DFT results

[LDA] LaCoNiGe₂ (space group P4/nmm), (1,1) superlattice: DOS near EF (about ±0.4 eV) = 0.872 states/eV per atom, spin polarization near EF = 2.85 %, largest on-site spin moment = 0.404 μB
[LDA] CoNiSi₂Ge₂ (space group R3m), (4,4) superlattice: formation energy per atom = -0.29 eV/atom
[HSE03] InAlO₃, atomically thin sheet, bilayer, one layer rotated by 180°, O over deeper-lying O (remark: doubtful: the step to a band edge, which was taken from another method's bands, may not hold here): E_vac − EF = 8.95 eV
[GGA-PBEsol] Mg₄S₂TeSe (space group R3m), (2,2) superlattice: me* = 0.22 m_e
[GGA-PBE] BaSrPt2AsP (space group P-3m1), 2 + 2 superlattice: formation energy per atom = -1.01 eV/atom
[AM05] Sc₂ZrAs₂SeS (space group Pmmm), (1,1) superlattice: DOS near EF (about ±0.4 eV) = 0.360 states/eV per atom
[GFN1-xTB (tight binding)] Al₂Ga₂P₂AsSb (space group C2), (1,1) superlattice: speed of sound (shear waves, polycrystal) = 2.748 km/s, ΘD (elastic) = 320.9 K
[MACE-MPA-0 (machine-learned potential)] ordered Si₀.₃₇₅Ge₀.₃₇₅Sn₀.₂₅ (space group Pc), (2,2) superlattice: ΘD (elastic) = 300.1 K